r2SCAN meta-GGA predicts that lithium barium tantalum nitride (Li3Ba2TaN4) in C2/c, monoclinic has an average phonon frequency of the Li atoms of 391 1/cm, an average phonon frequency of the Ba atoms of 95 1/cm, an average phonon frequency of the Ta atoms of 187 1/cm and an average phonon frequency of the N atoms of 415 1/cm.
r2SCAN meta-GGA predicts that EuMoO4 in I41/a has an average phonon frequency of the Eu atoms of 106 1/cm, an average phonon frequency of the Mo atoms of 273 1/cm and an average phonon frequency of the O atoms of 405 1/cm.
r2SCAN+rVV10 predicts that cesium thulium zinc telluride (CsTmZnTe3) in Cmcm, orthorhombic has an average phonon frequency of the Cs atoms of 55 1/cm, an average phonon frequency of the Tm atoms of 91 1/cm, an average phonon frequency of the Zn atoms of 129 1/cm and an average phonon frequency of the Te atoms of 101 1/cm.
r2SCAN+rVV10 predicts that manganese platinum selenide (Mn2PtSe6) in C2/m, monoclinic has an arithmetic mean of the phonon frequencies of 167 1/cm, a Debye temperature from the first moment of the phonon density of states of 320 K, a largest phonon DOS gap of 9 1/cm, a zero-point vibrational energy (ZPVE) of 31.0 meV per atom and a heat capacity per unit mass at constant volume and 298 K of 0.271 kJ/(kg K).
r2SCAN meta-GGA gives hafnium tin oxide (HfSnO4) in Cmmm, orthorhombic an average phonon frequency of the Hf atoms of 159 1/cm, an average phonon frequency of the Sn atoms of 214 1/cm and an average phonon frequency of the O atoms of 456 1/cm.
r2SCAN meta-GGA predicts that titanium chromium arsenide (TiCrAs) in P-62m, hexagonal has an average phonon frequency of the Ti atoms of 205 1/cm, an average phonon frequency of the Cr atoms of 218 1/cm and an average phonon frequency of the As atoms of 200 1/cm.
r2SCAN meta-GGA predicts that intermetallic Ti2Pd2GaBi in I-42d, tetragonal has an average phonon frequency of the Ti atoms of 209 1/cm, an average phonon frequency of the Pd atoms of 151 1/cm, an average phonon frequency of the Ga atoms of 159 1/cm and an average phonon frequency of the Bi atoms of 107 1/cm.
r2SCAN meta-GGA gives intermetallic Cu8Ga2Al in C2/m, monoclinic an average phonon frequency of the Cu atoms of 157 1/cm, an average phonon frequency of the Ga atoms of 159 1/cm and an average phonon frequency of the Al atoms of 270 1/cm.
r2SCAN meta-GGA gives aluminum titanium nitride (AlTiN2) in P4/mmm, tetragonal an average phonon frequency of the Al atoms of 323 1/cm, an average phonon frequency of the Ti atoms of 289 1/cm and an average phonon frequency of the N atoms of 546 1/cm.
r2SCAN meta-GGA predicts that Fe6Ge5 in C2/m has an average phonon frequency of the Fe atoms of 194 1/cm and an average phonon frequency of the Ge atoms of 167 1/cm.
r2SCAN+U+rVV10 gives vanadyl molybdate in P4/n, tetragonal an average phonon frequency of the V atoms of 336 1/cm, an average phonon frequency of the Mo atoms of 301 1/cm and an average phonon frequency of the O atoms of 450 1/cm.
r2SCAN meta-GGA predicts that BeCa2O7Si2 in P-421m, tetragonal has an average phonon frequency of the Ca atoms of 211 1/cm, an average phonon frequency of the Be atoms of 650 1/cm, an average phonon frequency of the Si atoms of 597 1/cm and an average phonon frequency of the O atoms of 504 1/cm.
r2SCAN meta-GGA gives intermetallic Rh2MnAl in Fm-3m, cubic an average phonon frequency of the Rh atoms of 163 1/cm, an average phonon frequency of the Mn atoms of 226 1/cm and an average phonon frequency of the Al atoms of 285 1/cm.
r2SCAN+rVV10 predicts that Bi2MnTe4 in R-3m has an arithmetic mean of the phonon frequencies of 89 1/cm, a Debye temperature from the first moment of the phonon density of states of 171 K, a largest phonon DOS gap of 0 1/cm, a zero-point vibrational energy (ZPVE) of 16.6 meV per atom and a heat capacity per unit mass at constant volume and 298 K of 0.174 kJ/(kg K).
r2SCAN meta-GGA gives lanthanum molybdenum nitride (LaMoN3) in R3c, rhombohedral an average phonon frequency of the La atoms of 115 1/cm, an average phonon frequency of the Mo atoms of 250 1/cm and an average phonon frequency of the N atoms of 469 1/cm.
r2SCAN+U gives bismuth nickel gallium oxide (Bi2NiGaO6) in R3, rhombohedral an average phonon frequency of the Bi atoms of 108 1/cm, an average phonon frequency of the Ni atoms of 219 1/cm, an average phonon frequency of the Ga atoms of 221 1/cm and an average phonon frequency of the O atoms of 382 1/cm.
r2SCAN+U predicts that MnO6SnTe in P-31c, trigonal has an average phonon frequency of the Mn atoms of 160 1/cm, an average phonon frequency of the Sn atoms of 210 1/cm, an average phonon frequency of the Te atoms of 257 1/cm and an average phonon frequency of the O atoms of 468 1/cm.
r2SCAN meta-GGA gives AuIn5S8 in F-43m an average phonon frequency of the Au atoms of 40 1/cm, an average phonon frequency of the In atoms of 116 1/cm and an average phonon frequency of the S atoms of 243 1/cm.
r2SCAN meta-GGA gives Lu2Ge2O7 in P41212 an average phonon frequency of the Lu atoms of 137 1/cm, an average phonon frequency of the Ge atoms of 305 1/cm and an average phonon frequency of the O atoms of 464 1/cm.
r2SCAN+rVV10 gives α-tin monosulfide an average phonon frequency of the Sn atoms of 93 1/cm and an average phonon frequency of the S atoms of 202 1/cm.
r2SCAN meta-GGA gives B2 YIr in Pm-3m an average phonon frequency of the Y atoms of 162 1/cm and an average phonon frequency of the Ir atoms of 96 1/cm.
r2SCAN meta-GGA predicts that magnesium tin fluoride (MgSnF4) in P-1, triclinic has an average phonon frequency of the Mg atoms of 338 1/cm, an average phonon frequency of the Sn atoms of 110 1/cm and an average phonon frequency of the F atoms of 270 1/cm.
r2SCAN+U gives gamma-nickel orthosilicate an average phonon frequency of the Ni atoms of 237 1/cm, an average phonon frequency of the Si atoms of 563 1/cm and an average phonon frequency of the O atoms of 511 1/cm.
r2SCAN+rVV10 gives InS3Si in P-31m, trigonal an average phonon frequency of the In atoms of 112 1/cm, an average phonon frequency of the Si atoms of 394 1/cm and an average phonon frequency of the S atoms of 252 1/cm.